the study of doping limits (r2SCAN, against HSE06's band edges) predicts that olivine Mg2GeO4 has an n-type Fermi-level limit below E_C of 0.46 eV and a p-type Fermi-level pinning energy above the valence-band maximum of 1.70 eV. the study of doping limits (r2SCAN+rVV10, against HSE06's band edges) predicts that CsErCdTe3 (#63) has an n-type Fermi-level limit below E_C of 0.43 eV, a p-type Fermi-level pinning energy above the valence-band maximum of -0.27 eV and a max(n-type doping limit below CBM, p-type doping limit above VBM) of 0.43 eV.